Calculated properties

## high-pressure orthorhombic iron tetraphosphide(1 1 0) slab, thickness t = 8.9 Å
DFT-LDA results
IP: 5.5 eV

## sodium metathioantimonite, thin (001)-oriented layer, approximately 11 Å thick
optB86b-vdW results
IP: 4.7 eV